Calculated properties

* monoclinic HfO2 (P21/c), Lu–Lu complex (LuHf–LuHf), charge -1, spin 1/2, about C1 symmetry, nucleus: O with 3 Hf at 2.05 to 2.15 Å, 2.68 Å from the atom with the most spin: r2SCAN on HSE06 geometries (remark: this charge is never the stable one) C_Q(¹⁷O) -1.62 MHz, spin density integrated over the atom's Voronoi cell 0.092 electrons
* 4H-SiC (P63mc), S at the C position (SC), 4H polytype, charge +2, C3v symmetry, atom: the defect's S, with 4 Si as neighbours: PBEsol at r2SCAN's lattice Einstein wavenumber ν̃_E in the stiffest direction with the remaining atoms held fixed 401 cm-1
* InGaZnO4 (amorphous, low density, 4.75 g/cm³), O atom (of a hydroxyl; neighbours Zn at 1.91 Å (which has 3 O), Ga at 1.95 Å (4 O); H at 0.972 Å; 0.97 Å from the defect) at interstitial H (charge +1; as a hydroxyl; nearest metals Zn at 2.4 Å, Ga at 2.5 Å, Zn at 2.7 Å, Zn at 3.3 Å and Zn at 3.3 Å), 1 eV broadening, energy scale calibrated to ZnO's measured peak: r2SCAN with a full core hole (remark: not checked against measurements; a learned potential made the glass; includes a lasting rearrangement of the glass) σ_peak (O K-edge absorption, 1st of 2 peaks) 1.72 Mb, σ_peak (O K-edge, 2nd of 2 peaks) 0.49 Mb
* monoclinic ZrO2 (P21/c), F–Mg complex (FO–MgZr), charge -1, on the O site with 3 Zr at 2.05 to 2.16 Å, atom: Mg with 6 O at 2.02 to 2.51 Å and 1 F at 2.17 Å, part of the defect: PBEsol ΔSCF on r2SCAN geometries (remark: such values missed their lab check, which had only other elements; the frozen core may make Mg's shifts 10 to 20% too large) Mg 2p XPS chemical shift vs. Mg on the Zr site (q = -2) 0.38 eV
* single osmium atom on the (100) face of tungsten: transition-state theory on RPBE with r2SCAN+rVV10's prefactor (remark: the same calculation in r2SCAN+rVV10 missed its lab check on barriers) rate constant k_hop(25 °C) per path, easiest direction 1.1e-16 s⁻¹, rate constant k_hop(100 °C) per path, easiest direction 5.1e-11 s⁻¹, rate constant k_hop(250 °C) per path, easiest direction 0.00015 s⁻¹, rate constant k_hop(400 °C) per path, easiest direction 0.59 s⁻¹
* amorphous form of Ga2O3, Ga atom (neighbours O at 1.83, 1.83, 1.86 and 1.90 Å; nearest metal Ga at 3.07 Å), defect-free, quenched sample 5: DFT (r2SCAN) (remark: not checked against measurements; a learned potential made the glass) initial-state Ga 1s binding energy relative to the average for gallium in the defect-free film 0.13 eV
* α-Al2O3 (R-3c), Ca on Al's site next to Ca on Al's site, charge -1, spin 1/2, about C1 symmetry, nucleus: Ca with 6 O at 2.08 to 2.34 Å, part of the defect, 2.12 Å from the atom with the most spin: r2SCAN on HSE06 geometries C_Q(⁴³Ca) -4.90 MHz, spin density integrated over the atom's Voronoi cell 0.017 electrons
* wurtzite GaN, Ca–vacancy complex (CaGa–VGa), net spin 1 μB at charge +1 and 0 μB at charge 0: hybrid DFT (HSE06) (remark: the same atoms are lower as another defect; such values missed their lab check) Franck–Condon shift d_FC in charge state +1, from the geometry of charge state 0 0.55 eV, HR factor, q = +1, starting at the q = 0 geometry 15, effective phonon energy ħΩ in charge state +1, along the +1/0 configuration coordinate 31 meV, Franck–Condon shift d_FC in charge state 0, from the geometry of charge state +1 0.70 eV, HR factor, q = 0, starting at the q = +1 geometry 18, effective phonon energy ħΩ in charge state 0, along the +1/0 configuration coordinate 33 meV
* amorphous In-Ga-Zn oxide (In:Ga:Zn = 5:1:6), Zn atom (bonded to 4 O; 3.50 Å from the defect) at an O vacancy (charge 0; the missing O was bonded to 3 In; nearest metals In at 1.5 Å, In at 2.2 Å, In at 2.6 Å, In at 3.5 Å and Zn at 3.5 Å): DFT (r2SCAN) (remark: not checked against measurements; a learned potential made the glass; includes a lasting rearrangement of the glass; with the core hole its sign may differ) initial-state Zn 1s binding energy relative to the average for zinc in the defect-free film 0.13 eV, change in the atom's initial-state Zn 1s binding energy on introducing the defect 0.30 eV
* free-standing (111) slab of monoclinic (P21/c) Hf0.5Zr0.5O2 with 6 cation layers, Hf and Zr in alternate planes, bare, doped with 2 Gd for Hf and 1 O vacancy per 49 Å² cell, dopants in the second cation layer: LDA on r2SCAN+rVV10 geometries (remark: not checked against measurements) dopant solution energy (bixbyite Gd2O3 consumed, monoclinic HfO2 formed) 0.041 eV per Gd, E_vac offset change vs. undoped film (dopant-side face − far face) -0.71 eV
* distorted form of the adsorbate-free c-TaN(100) surface, C atom (bonded to 3 H and C; one of 4 alike) of intact adsorbed Si(OEt)4, coverage 0.65 per nm²: r2SCAN on r2SCAN+rVV10 geometries (remark: the thin slab distorts; the surface is metastable, as it has a lower form) net Bader charge of the carbon atom in the ground state 0.02 e, full span of initial-state C 1s XPS shifts within the set of like atoms (highest − lowest) 0.26 eV
* β-Si3N4(0001) with 6.0 NH2/nm² and 6.0 NH/nm², band of the Si-N stretch of NH2 bonded to Si (mixed with the motion of the slab's own bonds; 7 modes per cell) at the reacting site before the step N-H* + MoCl5 → N-MoCl4* + HCl, 1.5 nm² cell: rev-vdW-DF2 ⟨d⟩ of the stretching bonds 1.741 Å
* cubic Cd1 S1 (F-43m), in tension along [100], other stresses relaxed: DFT (r2SCAN) (remark: this method missed its lab check; in r2SCAN an instability sets in before the peak) ideal tensile strength σ_ideal at the first Cauchy stress maximum 24.3 GPa, ideal strength to Young's modulus ratio 0.916
* B interstitial near the Si4O5N2–Si(001) interface, 0.5 Å into the amorphous Si4O5N2 from interface 2, bonded to 1 O + 2 Si at charge +1, bonded to 1 N + 1 O + 1 Si at charge -1: TASK (remark: one site in one model; includes a wider rearrangement of the stack; its depth differs with its charge; the same calculation in HSE06 missed its lab check) (+1/-1) charge transition level above the Si VBM 0.92 eV
* additional Ar atom in a-Ti37Al27C36, mean over cells: r2SCAN on a learned potential's geometries (remark: a learned potential made the glass; too high, as those sites weren't relaxed in DFT) median excess energy of the other sites over the most stable one 3.13 eV
* α-quartz SiO2 (P3221), Al on Si's site next to interstitial Na, charge +1, spin 1/2, about C1 symmetry, nucleus: O with 2 Si at 1.60 to 1.63 Å, 2.57 Å from the atom with the most spin: hybrid DFT (HSE06) (remark: HSE06, which gave the structure, may spread the hole too far) p-orbital spin population in the atom's PAW sphere 0.055 electrons
* bare (100)-oriented germanium surface with asymmetric dimers in a primitive (2×2) pattern, C atom (bonded to 3 H and Al; one of 2 alike) of intact adsorbed AlMe2(OiPr), coverage 0.78 per nm²: HSE06 ΔSCF on r2SCAN+rVV10 geometries (remark: not checked against measurements) C 1s CLS (reference: C bonded to 3 H and Al in AlMe2(OiPr) gas) -1.65 eV
* O interstitial in amorphous In2O3, at a site where it rests at charge 0 as a peroxide ion, with O bonded to In at 2.21 Å, In at 2.42 Å, and O bonded to In at 2.25 Å, In at 2.32 Å, In at 2.56 Å: DFT (r2SCAN) (remark: a learned potential made the glass; not checked against measurements, and a related check on crystals missed; the RPA puts such levels lower in energy; one site in one model) charge-state transition level (0/−2) under the CBM 0.73 eV
* Cr on 1L 1T-SnS2 (one adsorbed atom): r2SCAN+rVV10 (remark: this method missed its lab check on barriers; may depend on the cell and k-mesh) E_d (hopping, easiest direction) 1.249 eV
* gas-phase dissociative ionization e⁻ + CoCp(CO)(thf) → CoCp(thf) + CO⁺ + 2 e⁻, thf: tetrahydrofuran: ωB97M-V//ωB97X-D3(BJ) (remark: not checked against measurements; the double hybrid and the other functionals disagree; a ground state's spin is unsure) 0 K thermochemical threshold energy 15.41 eV
* bare, unpassivated (110) In0.5Ga0.5As, surface Ga atom (bonded to 3 As, and to O of the adsorbate; 0.6 Å below the adsorbate-free surface's top heavy atom) beside intact adsorbed acetylacetone (enol), coverage 0.69 per nm²: r2SCAN ΔSCF on r2SCAN+rVV10 geometries (remark: its lab check passed, but had no case like this; the alloy is an ordered stand-in) Ga 2p3/2 relative binding energy (substrate line set to zero) 0.17 eV, initial-state Ga 2p3/2 chemical shift referenced to the substrate signal -0.14 eV, final-state (screening) contribution to the Ga 2p3/2 binding energy shift from the substrate line 0.31 eV
* hydroxylated hexagonal La2O3(0001), with 10.0 OH per nm², Cl atom (bonded to Hf, and to La of the surface) of intact adsorbed HfCl4, coverage 0.83 per nm²: r2SCAN ΔSCF on r2SCAN+rVV10 geometries (remark: not checked against measurements; one of several forms of this termination; the surface is metastable, as it has a lower form; a bond of the surface opens) initial-state term of ΔE_B(Cl 2p3/2) relative to Cl attached to Hf in HfCl4 gas -2.55 eV
* O_i near the amorphous SiO2/amorphous InGaZnO4 interface, model 2, 0.4 Å into the amorphous SiO2 from interface 2, bonded to 2 O at charge +2, bonded to 1 Si + 2 Zn at charge -2, Fermi level at the VBM of amorphous InGaZnO4, against O2 molecules: DFT (r2SCAN) (remark: one site in one model; not checked against measurements) defect formation energy in charge state +2 0.76 eV, defect formation energy in charge state +1 0.97 eV, defect formation energy in charge state 0 1.39 eV
* bare zinc-blende ZnS(110), surface Zn atom (bonded to 3 S, and to Cl and Hf of the adsorbate; 0.5 Å below the adsorbate-free surface's top heavy atom) beside intact adsorbed HfCl4, coverage 0.82 per nm²: PBEsol ΔSCF on r2SCAN+rVV10 geometries (remark: its lab check passed, but had no case like this; its calibration, in a metal, may not carry over) E_B(Zn 2p3/2) (adsorbate-free surface E_vac = 0, calibrated to one experimental line) 1027.41 eV